Relaxed structures from a DFT study of Te on P's site at the In core of the 90° Shockley partial in InP (F-43m)

They can include metastable forms and reference structures, such as a clean host or a free molecule. Learned potentials proposed many of the starting structures, and made any amorphous part.

The defect in the dipole's cell (In288P287Te, net moment 1 μB), relaxed in r2SCAN:
576
Lattice="20.4103 -20.5032 0.021 22.9027 20.5032 -0.0398 0 0 16.707" pbc="T T T"
In 23.609 -16.656 0.014
P 16.279 -14.095 0.014
In 18.696 -13.241 0.012
P 11.416 -10.674 0.024
P 18.673 -10.677 0.007
In 21.087 -9.825 0.004
P 21.134 -7.263 0.002
P 28.299 -7.266 -0.003
In 8.944 -6.38 0.019
In 23.544 -6.4 -0.002
In 30.699 -6.43 0.016
P 30.773 -3.87 0.001
P 37.686 -3.924 -0.003
P 8.844 -3.821 0.016
P 16.478 -3.84 -0.003
In 3.955 -2.979 0.009
In 18.932 -2.988 -0.005
In 1.113 0.429 0.018
In 8.169 0.429 0.037
P 36.876 2.934 -0.001
In 39.287 3.847 -0.02
In 24.503 3.867 -0.017
P 24.605 6.422 -0.009
P 31.884 6.356 0.036
P 17.454 6.464 -0.003
In 34.307 7.242 -0.004
In 19.847 7.296 -0.01
In 27.027 7.264 -0.002
P 12.648 9.803 -0.021
P 19.844 9.843 -0.001
P 27.053 9.826 -0.006
In 15.043 10.637 0.024
In 22.241 10.699 -0.011
In 29.472 10.68 0.008
P 29.435 13.244 -0.013
P 22.181 13.253 -0.015
In 17.387 14.035 -0.007
In 24.584 14.105 -0.02
P 24.451 16.661 -0.033
In 19.63 17.497 -0.027
P 3.54 -0.44 0.08
In 14.667 0.632 0.139
In 31.876 3.773 0.103
P 15.003 13.18 0.078
In 33.173 -3.071 0.263
P 33.924 -0.617 0.877
In 12.091 0.74 1.12
P 35.998 -0.618 1.769
P 12.741 -3.76 1.932
In 12.672 -6.346 2.02
P 30.04 -0.496 1.995
In 25.393 0.445 1.989
P 11.434 3.067 1.983
In 6.745 3.908 2.029
In 13.799 3.971 2.017
In 9.062 7.29 2.028
P 17.622 -17.509 2.099
In 20.029 -16.649 2.103
P 19.911 -14.094 2.097
P 27.081 -14.053 2.067
In 15.027 -13.275 2.104
In 22.315 -13.241 2.094
P 15.036 -10.693 2.097
P 22.284 -10.684 2.089
P 29.448 -10.676 2.075
In 31.858 -9.892 2.083
In 10.211 -9.782 2.118
In 17.461 -9.83 2.097
In 24.682 -9.82 2.088
P 31.843 -7.358 2.086
P 17.515 -7.26 2.1
P 24.718 -7.266 2.084
P 10.223 -7.193 2.106
In 19.943 -6.407 2.092
In 27.118 -6.42 2.081
P 27.223 -3.864 2.071
P 5.21 -3.821 2.111
P 20.099 -3.845 2.094
In 36.512 -3.125 2.102
In 22.526 -2.968 2.076
In 29.62 -3.034 2.085
In 7.626 -2.926 2.127
In 15.275 -2.944 2.071
P 15.939 -0.446 2.085
P 22.951 -0.428 2.057
In 4.784 0.432 2.143
In 18.323 0.437 2.083
In 40.845 0.444 2.054
P 4.39 2.977 2.077
P 18.523 2.994 2.076
P 25.715 2.991 2.059
In 35.544 3.71 2.087
In 28.173 3.819 2.068
In 20.92 3.862 2.078
P 35.507 6.312 2.072
P 21.012 6.418 2.081
P 28.245 6.388 2.08
P 13.848 6.496 2.073
In 30.679 7.231 2.129
In 16.256 7.28 2.085
In 23.414 7.283 2.081
P 16.247 9.82 2.108
P 23.437 9.841 2.081
P 30.701 9.814 2.096
In 18.638 10.673 2.089
In 25.847 10.696 2.081
P 18.582 13.221 2.091
P 25.805 13.257 2.074
In 20.968 14.09 2.076
In 28.219 14.12 2.076
P 20.833 16.643 2.061
In 23.218 17.511 2.054
P 22.842 20.057 2.055
In 34.224 -6.53 2.212
P 33.035 2.876 2.239
P 7.248 -0.382 2.261
P 34.163 -3.997 2.383
In 32.358 0.397 2.635
Te 12.32 -0.437 3.816
In 28.834 0.424 4.034
In 37.099 0.419 3.997
In 11.54 -3.179 4.116
P 26.446 -0.44 4.128
P 39.581 -0.439 4.079
P 7.869 3.113 4.141
P 14.953 3.061 4.115
In 39.283 3.834 4.14
In 10.263 3.934 4.108
P 10.26 6.474 4.111
P 24.431 16.648 4.148
In 19.636 17.527 4.14
P 21.226 -17.519 4.189
In 23.623 -16.66 4.19
P 16.276 -14.107 4.186
P 23.505 -14.106 4.182
In 18.693 -13.249 4.183
In 25.897 -13.248 4.174
P 11.419 -10.688 4.199
P 18.675 -10.687 4.18
P 25.852 -10.698 4.174
In 28.248 -9.868 4.167
In 13.832 -9.783 4.177
In 21.088 -9.833 4.177
P 21.138 -7.273 4.174
P 28.247 -7.329 4.17
P 13.856 -7.195 4.157
In 30.66 -6.587 4.18
In 16.307 -6.378 4.183
In 23.543 -6.403 4.169
In 8.995 -6.305 4.202
P 30.639 -4.067 4.156
P 37.7 -3.9 4.203
P 16.436 -3.807 4.188
P 23.684 -3.847 4.163
P 8.983 -3.697 4.213
In 3.927 -2.991 4.191
In 18.909 -2.964 4.175
In 26.091 -2.985 4.157
P 3.537 -0.448 4.182
P 19.364 -0.43 4.227
In 1.128 0.433 4.161
In 21.8 0.44 4.172
In 14.973 0.528 4.195
P 29.361 2.945 4.179
P 22.095 2.99 4.162
P 36.851 2.966 4.159
In 17.36 3.876 4.159
In 24.515 3.855 4.152
P 31.879 6.348 4.239
P 17.423 6.422 4.176
P 24.617 6.417 4.163
In 34.309 7.225 4.167
In 12.654 7.295 4.163
In 19.822 7.269 4.17
In 27.037 7.272 4.164
P 12.64 9.83 4.169
P 19.831 9.819 4.174
P 27.071 9.84 4.165
In 15.05 10.621 4.205
In 22.227 10.684 4.17
In 29.492 10.708 4.177
P 22.171 13.239 4.165
P 29.479 13.288 4.163
In 17.388 14.051 4.185
In 24.572 14.094 4.16
In 31.859 3.765 4.323
P 15.022 13.156 4.255
In 8.295 0.598 4.408
In 32.929 -3.116 4.462
P 32.249 -0.636 5.105
In 10.682 0.665 5.841
P 30.171 -0.636 5.946
P 36.125 -0.494 6.146
In 29.581 -3.127 6.231
In 40.823 0.43 6.164
In 25.363 0.459 6.243
P 11.439 3.074 6.189
In 20.907 3.847 6.248
In 13.84 3.878 6.246
In 28.139 3.851 6.242
P 13.837 6.427 6.238
In 9.066 7.276 6.214
P 25.792 13.236 6.248
P 20.83 16.652 6.232
In 23.216 17.522 6.235
P 22.855 20.072 6.207
P 17.6 -17.519 6.272
In 20.013 -16.662 6.275
P 19.9 -14.104 6.274
P 27.082 -14.065 6.275
In 22.307 -13.251 6.271
In 15.069 -13.232 6.274
P 15.052 -10.663 6.262
P 22.275 -10.693 6.268
P 29.449 -10.682 6.255
In 31.852 -9.872 6.283
In 10.214 -9.787 6.288
In 17.476 -9.819 6.267
In 24.673 -9.829 6.258
P 17.527 -7.256 6.258
P 24.704 -7.276 6.26
P 31.842 -7.336 6.292
P 10.223 -7.198 6.288
In 19.952 -6.406 6.259
In 27.107 -6.45 6.261
In 12.671 -6.345 6.285
P 5.179 -3.857 6.274
P 27.187 -3.898 6.257
P 12.738 -3.752 6.301
P 20.104 -3.85 6.253
In 22.53 -2.976 6.254
In 36.499 -3.038 6.273
In 7.579 -2.939 6.302
In 15.252 -2.916 6.286
P 6.965 -0.448 6.346
P 22.954 -0.439 6.256
In 4.597 0.422 6.314
In 18.165 0.437 6.322
P 4.38 2.981 6.265
P 18.497 2.985 6.254
P 25.696 3.003 6.251
In 35.634 3.835 6.282
In 6.75 3.891 6.267
P 21.005 6.406 6.256
P 28.234 6.412 6.261
P 35.555 6.399 6.259
In 16.235 7.258 6.27
In 23.41 7.268 6.251
In 30.667 7.256 6.306
P 16.241 9.802 6.292
P 23.431 9.826 6.255
P 30.697 9.831 6.273
In 18.634 10.656 6.264
In 25.842 10.677 6.254
P 18.588 13.204 6.264
In 20.967 14.096 6.251
In 28.203 14.092 6.25
In 34.233 -6.521 6.358
P 15.694 -0.376 6.43
P 33.216 2.935 6.419
P 34.183 -3.983 6.466
In 33.822 0.448 6.815
P 10.529 -0.464 8.133
In 29.13 0.43 8.178
In 37.349 0.394 8.192
In 25.89 -13.199 8.347
P 25.87 -10.652 8.347
In 28.275 -9.821 8.341
P 28.299 -7.269 8.349
P 13.898 -7.247 8.345
P 16.476 -3.839 8.34
P 23.692 -3.84 8.345
In 18.929 -2.99 8.348
In 26.1 -2.959 8.338
In 11.255 -2.935 8.286
P 39.743 -0.452 8.294
P 26.639 -0.434 8.257
In 21.787 0.444 8.33
P 7.936 2.984 8.33
P 22.082 2.992 8.341
P 29.397 2.973 8.307
P 15.017 3.11 8.343
In 39.286 3.846 8.333
In 10.29 3.919 8.295
In 17.393 3.91 8.348
In 24.501 3.865 8.338
P 24.603 6.42 8.346
P 10.252 6.457 8.304
In 12.656 7.261 8.327
In 19.838 7.288 8.346
P 12.647 9.798 8.336
P 27.051 9.824 8.349
In 22.236 10.694 8.344
P 22.177 13.249 8.34
P 29.431 13.24 8.345
In 17.386 14.034 8.347
In 24.579 14.101 8.338
P 24.445 16.656 8.324
In 19.629 17.496 8.327
P 21.214 -17.52 8.366
In 23.607 -16.656 8.368
P 16.278 -14.096 8.368
P 23.508 -14.098 8.359
In 18.696 -13.241 8.365
P 11.416 -10.675 8.383
P 18.673 -10.678 8.36
In 13.843 -9.819 8.361
In 21.087 -9.825 8.356
P 21.134 -7.264 8.354
In 8.941 -6.386 8.379
In 16.334 -6.398 8.35
In 23.544 -6.4 8.35
In 30.698 -6.431 8.369
P 30.772 -3.872 8.354
P 37.684 -3.925 8.351
P 8.838 -3.828 8.385
In 3.948 -2.984 8.373
P 19.385 -0.459 8.352
P 3.519 -0.446 8.435
In 1.098 0.428 8.369
In 8.133 0.407 8.432
P 36.876 2.933 8.352
P 17.445 6.449 8.355
P 31.884 6.356 8.391
In 34.307 7.241 8.352
In 27.025 7.262 8.353
P 19.84 9.836 8.354
In 15.042 10.635 8.381
In 29.47 10.676 8.364
P 15.002 13.178 8.432
In 14.538 0.605 8.547
In 31.876 3.773 8.457
In 33.172 -3.07 8.616
P 33.924 -0.618 9.23
In 12.06 0.604 9.843
P 35.999 -0.616 10.126
P 12.754 -3.728 10.291
P 30.041 -0.495 10.349
In 25.399 0.445 10.341
P 27.079 -14.055 10.42
In 22.314 -13.241 10.446
P 22.283 -10.684 10.441
P 29.446 -10.674 10.428
In 31.857 -9.891 10.438
In 24.682 -9.82 10.439
P 31.843 -7.357 10.44
P 24.717 -7.266 10.436
In 19.944 -6.408 10.445
In 27.118 -6.419 10.432
In 12.669 -6.309 10.391
P 27.223 -3.864 10.424
P 20.097 -3.847 10.446
In 22.524 -2.969 10.429
In 29.62 -3.033 10.438
In 15.28 -2.925 10.411
P 22.958 -0.431 10.409
In 40.841 0.443 10.408
P 4.387 2.981 10.43
P 11.431 3.047 10.374
P 18.517 2.985 10.433
P 25.718 2.992 10.412
In 35.545 3.71 10.441
In 28.175 3.821 10.421
In 6.747 3.904 10.388
In 20.911 3.858 10.434
In 13.792 3.954 10.402
P 35.508 6.312 10.427
P 21.009 6.413 10.436
P 28.247 6.39 10.434
P 13.844 6.483 10.432
In 9.059 7.292 10.386
In 16.25 7.271 10.443
In 23.411 7.281 10.436
P 23.436 9.839 10.435
In 18.635 10.668 10.444
In 25.846 10.695 10.436
P 18.58 13.218 10.445
P 25.806 13.256 10.429
In 20.965 14.087 10.431
In 28.22 14.121 10.437
P 20.83 16.64 10.415
In 23.214 17.51 10.41
P 22.837 20.056 10.411
P 17.62 -17.51 10.452
In 20.026 -16.649 10.456
P 19.91 -14.094 10.45
In 15.028 -13.276 10.458
P 15.038 -10.694 10.454
In 10.214 -9.77 10.475
In 17.462 -9.828 10.45
P 17.516 -7.258 10.452
P 10.228 -7.181 10.464
P 5.212 -3.822 10.469
In 36.513 -3.123 10.456
In 7.631 -2.923 10.512
P 15.911 -0.438 10.456
In 4.75 0.434 10.501
In 18.286 0.43 10.454
In 30.681 7.236 10.484
P 16.244 9.813 10.463
P 30.705 9.82 10.451
In 34.224 -6.529 10.566
P 7.194 -0.389 10.633
P 33.036 2.876 10.594
P 34.163 -3.997 10.736
In 32.36 0.397 10.989
P 12.344 -0.428 12.212
In 37.103 0.419 12.35
In 11.64 -2.889 12.448
P 39.584 -0.439 12.437
In 28.836 0.425 12.389
P 21.223 -17.518 12.542
In 23.619 -16.657 12.542
P 16.278 -14.109 12.539
P 23.502 -14.104 12.535
In 18.694 -13.248 12.537
In 25.895 -13.246 12.526
P 18.676 -10.686 12.534
P 25.851 -10.696 12.526
In 28.245 -9.862 12.518
In 13.833 -9.776 12.53
In 21.089 -9.832 12.53
P 21.139 -7.273 12.527
P 28.245 -7.324 12.523
P 13.861 -7.189 12.509
In 30.659 -6.584 12.533
In 16.311 -6.37 12.535
In 23.544 -6.403 12.522
P 30.639 -4.064 12.51
P 16.432 -3.804 12.538
P 23.683 -3.847 12.517
In 3.927 -2.992 12.546
In 18.902 -2.968 12.528
In 26.091 -2.985 12.511
P 3.522 -0.45 12.545
P 26.449 -0.44 12.481
In 1.119 0.433 12.519
In 14.735 0.411 12.537
In 21.807 0.439 12.521
P 29.363 2.946 12.533
P 14.933 2.979 12.469
P 22.1 2.99 12.513
P 36.852 2.967 12.513
P 7.873 3.118 12.497
In 17.324 3.839 12.511
In 39.284 3.833 12.495
In 10.266 3.947 12.472
In 24.519 3.858 12.504
P 17.413 6.395 12.529
P 24.622 6.421 12.515
P 10.257 6.486 12.472
In 34.311 7.229 12.52
In 12.653 7.299 12.518
In 19.809 7.256 12.523
In 27.042 7.28 12.517
P 12.64 9.834 12.523
P 19.827 9.809 12.527
P 27.081 9.85 12.518
In 22.223 10.679 12.523
In 29.503 10.731 12.53
P 22.17 13.235 12.518
P 29.507 13.314 12.516
In 17.388 14.052 12.539
In 24.57 14.092 12.514
P 24.43 16.646 12.502
In 19.636 17.527 12.495
P 11.42 -10.683 12.553
In 9.026 -6.24 12.554
P 37.7 -3.9 12.557
P 9.064 -3.63 12.562
P 19.379 -0.438 12.571
P 31.881 6.35 12.593
In 15.05 10.622 12.559
P 15.022 13.157 12.608
In 8.33 0.6 12.73
In 31.861 3.766 12.677
In 32.93 -3.115 12.814
P 32.251 -0.635 13.459
In 10.824 0.59 13.951
P 30.173 -0.634 14.301
P 36.128 -0.493 14.499
In 40.826 0.431 14.522
P 11.434 3.029 14.533
P 17.601 -17.519 14.627
In 20.014 -16.661 14.629
P 19.9 -14.103 14.629
P 27.079 -14.059 14.628
In 22.307 -13.25 14.626
In 15.071 -13.232 14.626
P 15.054 -10.663 14.611
P 22.275 -10.692 14.622
P 29.446 -10.668 14.608
In 31.852 -9.867 14.635
In 10.217 -9.773 14.638
In 17.478 -9.817 14.62
In 24.673 -9.828 14.612
P 17.528 -7.254 14.611
P 24.704 -7.275 14.614
P 31.842 -7.331 14.645
P 10.23 -7.182 14.636
In 19.953 -6.407 14.614
In 27.107 -6.448 14.615
In 12.67 -6.309 14.618
P 20.102 -3.85 14.606
P 27.187 -3.897 14.611
P 5.198 -3.844 14.622
P 12.745 -3.721 14.628
In 29.582 -3.125 14.585
In 22.529 -2.976 14.608
In 36.5 -3.037 14.627
In 7.604 -2.916 14.621
In 15.253 -2.922 14.649
P 22.96 -0.44 14.607
In 18.164 0.438 14.643
In 25.366 0.46 14.596
P 4.377 2.985 14.616
P 18.503 2.983 14.6
P 25.699 3.004 14.603
In 20.91 3.848 14.595
In 35.636 3.836 14.636
In 6.745 3.896 14.611
In 13.822 3.869 14.562
In 28.141 3.854 14.595
P 13.837 6.421 14.587
P 21.008 6.407 14.607
P 28.237 6.416 14.614
P 35.556 6.4 14.612
In 9.058 7.294 14.563
In 16.234 7.254 14.616
In 23.412 7.27 14.602
P 16.241 9.799 14.644
P 23.435 9.83 14.608
P 30.701 9.839 14.625
In 18.634 10.655 14.615
In 25.846 10.683 14.606
P 18.588 13.203 14.617
P 25.801 13.243 14.599
In 20.967 14.096 14.604
In 28.213 14.105 14.596
P 20.831 16.652 14.586
In 23.217 17.523 14.588
P 22.856 20.072 14.569
In 34.234 -6.519 14.711
P 6.984 -0.426 14.676
P 15.71 -0.389 14.736
In 4.613 0.428 14.658
In 30.669 7.263 14.658
P 34.184 -3.981 14.819
P 33.218 2.936 14.773
In 33.826 0.449 15.167
P 10.526 -0.475 16.303
In 29.127 0.43 16.532
In 37.35 0.396 16.544
In 11.262 -2.93 16.614
P 39.743 -0.452 16.65
P 26.636 -0.434 16.613
In 10.282 3.937 16.608
P 10.253 6.471 16.645
P 21.216 -17.52 16.72
P 23.509 -14.097 16.714
In 25.889 -13.196 16.7
P 25.87 -10.65 16.702
In 13.843 -9.819 16.706
In 28.274 -9.817 16.697
P 13.899 -7.247 16.674
In 16.334 -6.4 16.705
P 23.691 -3.839 16.699
In 26.1 -2.959 16.692
P 19.389 -0.456 16.683
In 21.792 0.445 16.677
P 7.934 2.998 16.678
P 22.084 2.993 16.691
P 29.396 2.973 16.66
P 15.037 3.146 16.671
In 17.416 3.929 16.691
In 12.659 7.267 16.67
